crystal; space group; functional; remark; result
TbRhGe2; Immm; r²SCAN; -; "elastic modulus c11 203 GPa; elastic modulus c12 58.1 GPa; elastic modulus c13 100 GPa; elastic modulus c22 247 GPa; elastic modulus c23 79.0 GPa; elastic modulus c33 184 GPa"
V4Ir5Ga; P4/mmm; r²SCAN; -; "elastic modulus c11 510 GPa; elastic modulus c12 92.6 GPa; elastic modulus c13 201 GPa; elastic modulus c33 406 GPa; elastic modulus c44 148 GPa; elastic modulus c66 84.4 GPa"
La2Y5Sc2; P-1; r²SCAN; -; "elastic modulus c24 7.0 GPa; elastic modulus c25 4.8 GPa; elastic modulus c26 -2.9 GPa; elastic modulus c34 -3.3 GPa; elastic modulus c35 -9.5 GPa; elastic modulus c36 -7.0 GPa"
Na4CrO4; P-1; r2SCAN+U; -; "elastic modulus c11 107 GPa; elastic modulus c12 36.8 GPa; elastic modulus c13 42.4 GPa; elastic modulus c22 107 GPa; elastic modulus c23 37.7 GPa; elastic modulus c33 97.5 GPa"
LaFe2B6; Immm; r²SCAN; -; "elastic modulus c11 373 GPa; elastic modulus c12 105 GPa; elastic modulus c13 62.0 GPa; elastic modulus c22 331 GPa; elastic modulus c23 101 GPa; elastic modulus c33 515 GPa"
CrGa2Sb2; Ibam; r²SCAN; -; "elastic modulus c44 46.5 GPa; elastic modulus c55 42.7 GPa; elastic modulus c66 63.1 GPa"
Sr2BiScO6; P2_1/c; r²SCAN; -; "elastic modulus c44 84.9 GPa; elastic modulus c55 77.2 GPa; elastic modulus c66 78.8 GPa; elastic modulus c15 1.5 GPa; elastic modulus c25 0.7 GPa; elastic modulus c35 -0.7 GPa"
CrSnSeF2; P4/mmm; r²SCAN; -; "elastic modulus c11 162 GPa; elastic modulus c12 77.5 GPa; elastic modulus c13 31.4 GPa; elastic modulus c33 64.8 GPa; elastic modulus c44 15.1 GPa; elastic modulus c66 72.0 GPa"
CaMg2Rh2; P4/mbm; r²SCAN; -; "elastic modulus c11 152 GPa; elastic modulus c12 57.6 GPa; elastic modulus c13 57.1 GPa; elastic modulus c33 124 GPa; elastic modulus c44 36.3 GPa; elastic modulus c66 41.8 GPa"
Sr2Pd4Al5; Pnma; r²SCAN; -; "elastic modulus c44 30.0 GPa; elastic modulus c55 35.7 GPa; elastic modulus c66 44.5 GPa"
Pt5Zn2Si; Pbam; r²SCAN; -; "elastic modulus c44 77.0 GPa; elastic modulus c55 102 GPa; elastic modulus c66 50.6 GPa"
ScRu2Si; Cmcm; r²SCAN; -; "elastic modulus c11 270 GPa; elastic modulus c12 144 GPa; elastic modulus c13 134 GPa; elastic modulus c22 261 GPa; elastic modulus c23 152 GPa; elastic modulus c33 348 GPa"
Sc3FeB7; Cmcm; r²SCAN; -; "elastic modulus c44 212 GPa; elastic modulus c55 204 GPa; elastic modulus c66 197 GPa"
NiRu3Al4; Pmmm; r²SCAN; -; "elastic modulus c44 111 GPa; elastic modulus c55 134 GPa; elastic modulus c66 137 GPa"
zinc bromide (ZnBr2); I4_1/acd; r2SCAN+rVV10; -; "elastic modulus c11 19.3 GPa; elastic modulus c12 7.0 GPa; elastic modulus c13 13.0 GPa; elastic modulus c33 25.3 GPa; elastic modulus c44 14.6 GPa; elastic modulus c66 9.2 GPa"
Cu3Sn(PO4)4; Pm; r²SCAN; -; "elastic modulus c11 57.5 GPa; elastic modulus c12 -2.2 GPa; elastic modulus c13 21.5 GPa; elastic modulus c22 272 GPa; elastic modulus c23 6.7 GPa; elastic modulus c33 99.6 GPa"
AuGaTe3; P-1; r2SCAN+rVV10; -; "elastic modulus c11 40.7 GPa; elastic modulus c12 13.8 GPa; elastic modulus c13 7.4 GPa; elastic modulus c22 65.0 GPa; elastic modulus c23 32.5 GPa; elastic modulus c33 46.6 GPa"
Zr4SnC2As; P-6m2; r²SCAN; -; "elastic modulus c11 261 GPa; elastic modulus c12 80.1 GPa; elastic modulus c13 97.0 GPa; elastic modulus c33 279 GPa; elastic modulus c44 109 GPa"
ordered CuSe1.5S0.5; Pm; r²SCAN; -; "elastic modulus c44 30.9 GPa; elastic modulus c55 47.3 GPa; elastic modulus c66 18.8 GPa; elastic modulus c15 -4.6 GPa; elastic modulus c25 -1.1 GPa; elastic modulus c35 -1.7 GPa"
Hf2CuGe2; C2/m; r²SCAN; -; "elastic modulus c44 107 GPa; elastic modulus c55 70.5 GPa; elastic modulus c66 88.7 GPa; elastic modulus c15 -1.2 GPa; elastic modulus c25 2.7 GPa; elastic modulus c35 -0.3 GPa"
C22H24N2NiO8; P-1; r2SCAN+rVV10; -; "elastic modulus c11 51.6 GPa; elastic modulus c12 20.6 GPa; elastic modulus c13 41.1 GPa; elastic modulus c22 27.6 GPa; elastic modulus c23 19.9 GPa; elastic modulus c33 79.8 GPa"
Co3RhAl4; P4/mmm; r²SCAN; -; "elastic modulus c11 310 GPa; elastic modulus c12 131 GPa; elastic modulus c13 121 GPa; elastic modulus c33 364 GPa; elastic modulus c44 145 GPa; elastic modulus c66 152 GPa"
V3SnC2; P6_3/mmc; r²SCAN; -; "elastic modulus c11 338 GPa; elastic modulus c12 121 GPa; elastic modulus c13 113 GPa; elastic modulus c33 341 GPa; elastic modulus c44 89.4 GPa"
SrLa4P5; Immm; r2SCAN+rVV10; -; "elastic modulus c11 113 GPa; elastic modulus c12 32.7 GPa; elastic modulus c13 64.7 GPa; elastic modulus c22 144 GPa; elastic modulus c23 33.2 GPa; elastic modulus c33 111 GPa"
Fe4Ga; I4/m; r²SCAN; elastically unstable; elastic modulus c16 -73.8 GPa
BaAuAlSn2; I4mm; r²SCAN; -; "elastic modulus c11 84.6 GPa; elastic modulus c12 41.6 GPa; elastic modulus c13 49.8 GPa; elastic modulus c33 82.6 GPa; elastic modulus c44 40.0 GPa; elastic modulus c66 30.6 GPa"
Sr4Pt2Al3; C2/m; r²SCAN; -; "elastic modulus c11 49.9 GPa; elastic modulus c12 33.6 GPa; elastic modulus c13 21.5 GPa; elastic modulus c22 86.3 GPa; elastic modulus c23 28.2 GPa; elastic modulus c33 58.3 GPa"
Ta2V3C4; C2/m; r²SCAN; -; elastic modulus c46 4.1 GPa
ZnInGaTe2Se2; P1; r2SCAN+rVV10; -; "elastic modulus c24 -7.5 GPa; elastic modulus c25 -0.2 GPa; elastic modulus c26 -0.3 GPa; elastic modulus c34 -6.1 GPa; elastic modulus c35 -0.2 GPa; elastic modulus c36 0.0 GPa"
tin(IV) pyrophosphate (SnP2O7); P2_1/c; r²SCAN; -; "elastic modulus c44 59.4 GPa; elastic modulus c55 58.1 GPa; elastic modulus c66 29.7 GPa; elastic modulus c15 2.0 GPa; elastic modulus c25 -9.9 GPa; elastic modulus c35 -13.8 GPa"
C11H8IN3O; P-1; r2SCAN+rVV10; -; "elastic modulus c44 7.4 GPa; elastic modulus c55 11.8 GPa; elastic modulus c66 3.4 GPa; elastic modulus c14 -1.5 GPa; elastic modulus c15 0.4 GPa; elastic modulus c16 -2.1 GPa"
AuGeSiP3; Cm; r²SCAN; -; "elastic modulus c11 185 GPa; elastic modulus c12 48.9 GPa; elastic modulus c13 55.0 GPa; elastic modulus c22 144 GPa; elastic modulus c23 74.5 GPa; elastic modulus c33 158 GPa"